- PuTiF6 (P-1, No. 2): r²SCAN+U volume magnetization μ0M 0.54 T
- Fe3Ge (Pm-3n, No. 223): r2SCAN meta-GGA volume magnetization μ0M 1.88 T, spin polarization at EF -14 % [experiment: Fe3Ge (Ni3Sn type, P63/mmc): saturation moment per atom 1.43 μB]
- CoNi4Zn5 (P4/mmm, No. 123): r2SCAN meta-GGA volume magnetization μ0M 0.14 T, spin polarization at EF -9 %
- BaAgAmSe3 (Cmcm, No. 63): r²SCAN+rVV10 volume magnetization μ0M 0.43 T, spin polarization at EF 100 %